Simulation summary

rVV10 gives ordered Mo₀.₂₅W₀.₇₅Te₂ (Cm, no. 8) a cell volume per atom of 27 A^3/atom.

SevenNet-0 (machine-learned potential) gives Rb₂AgHoF₆ (P4/mcc, no. 124) a highest Gamma-point phonon wavenumber of the calculated cell of 505.4 cm-1 and an energy relative to the ordered I4/m structure of 18.64 meV per atom.

r²SCAN gives ordered HgS₀.₄Se₀.₄Te₀.₂ (C2/m, no. 12) a cell volume per atom of 24 A^3/atom.

HISS gives Ni3FePt4 (P4/mmm) a cell volume per atom of 14 A^3/atom.

PBEsol predicts that Fe7Ni (Cmmm) has a longest Ni–neighbour distance in the first coordination sphere of 2.413 angstrom.

MACE-MPA-0 (machine-learned potential) gives Ir3B2 (Imma) a cell volume per atom of 12 A^3/atom.

r²SCAN gives ordered Cs₀.₂₅Rb₀.₂₅K₀.₅SrBi (I4mm, no. 107) ((001) plane strained biaxially by +1.6%) a unit-cell parameter a of 8.246 angstrom, a c-axis lattice parameter of 17.18 angstrom, a volumetric mass density of 4.217 g/cc, an average nearest-neighbor distance of 3.473 angstrom, a minimum first-shell coordination distance d_min of K of 3.619 angstrom and a longest K–neighbour distance in the first coordination sphere of 3.619 angstrom.

r2SCAN+D3(BJ) predicts that C₂₂H₁₈B₂ (P2₁/c, no. 14) (pressure: 4 GPa) has a directionally averaged hole effective mass (harmonic mean) of 2.242 m0.

HSE06+D3(BJ) gives C₇H₄Br₂Se (P2₁/m, no. 11) an average electron effective mass of 1.29 m0.

PET-OMat-S (machine-learned potential) predicts that Nb2RuCu3 (P63/mmc) has a formation energy from the elements of 0.0 eV/atom.

WC predicts that Sr5Pt2Sn (I4/mcm) has a near-Fermi-level density of states (DOS, window half-width ≈ 0.4 eV) of 0.521 states/eV per atom.

r2SCAN-L predicts that Ta4WMo3 (C2/m) (remark: doubtful: it includes the strain energy of another functional's geometry) has a formation energy from the elements of -0.2 eV/atom.